First-principles data

DD-r²SCAN predicts that Si-site Hg in 4H-silicon carbide (Si(h) site, total magnetization 1 μ_B (q = -1) and 0 μ_B (q = -2)) (remark: such barriers missed their lab check, and real ones can be far lower) has a classical electron capture barrier at charge -1 from the configuration coordinate diagram of 1.48 eV, a Marcus activation energy for electron capture by the defect in charge state -1 of 1.78 eV and a hole capture barrier from Marcus theory (initial charge state -2) of 1.65 eV.

DD-r²SCAN predicts that O-site C in beta-gallium oxide (No. 12) (on O bonded to 3 Ga at 1.87 Å on average, magnetization 1 μB per cell at charge +1 and 0 μB per cell at charge 0) (remark: one charge is never the lowest (negative U); the host also self-traps holes; from an extrapolated curve; such barriers missed their lab check, and real ones can be far lower) has a classical h⁺ capture barrier (CCD curve crossing, q_initial = 0) of 0.41 eV.

HSE predicts that the complex formed by substitutional Au and interstitial F in silicon-I (M_tot = 1 μ_B at q = +1, M_tot = 2 μ_B at q = 0) (remark: it has rearranged away from the named sites; the spin is unsure; from an extrapolated curve; such barriers missed their lab check, and real ones can be far lower) has a classical electron capture barrier at charge +1 from the configuration coordinate diagram of 1.78 eV and a classical h⁺ capture barrier (CCD curve crossing, q_initial = 0) of 0.19 eV.

DD-r²SCAN gives Mo on Hf's site in monoclinic HfO2 (P21/c) (net spin 1 μB at charge +1 and 2 μB at charge 0) (remark: such barriers missed their lab check, and real ones can be far lower) a classical electron capture barrier at charge +1 from the configuration coordinate diagram of 1.54 eV and a Marcus activation energy for electron capture by the defect in charge state +1 of 1.69 eV.